Simulation summary

TiCl₄/Si₂H₆ thermal ALD process for TiSi₂ on Si-terminated TiSi₂(111) (C54 phase), doses: 10 Pa for 2 s then 100 Pa for 10 s, with 5 s purges
functional: a mean-field microkinetic model on rev-vdW-DF2 (worse than guessing on published processes)
remark: this model missed its lab check; some by-products' volatility is assumed; saturation is unsure, as dense layers rebuild the surface; self-limited growth
net Si growth per cycle at 400 °C: 0.64 atoms/nm²
net Ti growth per cycle at 400 °C: 0.32 atoms/nm²